First-principles data

| Formula | System | Method | Remark | Result |
|---|---|---|---|---|
| TiI4(ads) on clean Ir(111) | undissociated, 0.98 molecules/nm² | r²SCAN+rVV10 | partly dissociated, with a bond stretched by over 18%; at best metastable, as a reacted form is lower in r2SCAN+rVV10 | minimum Ti-Ir distance between adsorbate Ti and surface Ir 2.30 Å; minimum I-Ir distance between adsorbate I and surface Ir 2.72 Å; largest change in d(I–Ti) from the free to the adsorbed molecule 0.662 Å |
| TiCl$_4$ adsorbed on a bare IrO$_2$(110) slab | undissociated, 0.83 molecules/nm² | rev-vdW-DF2 | may include a relaxation of the slab itself; partly dissociated, with a bond stretched by over 18%; the thin slab distorts; at best metastable, as a reacted form is lower in r2SCAN+rVV10 | minimum Ti-Ir distance between adsorbate Ti and surface Ir 2.51 Å |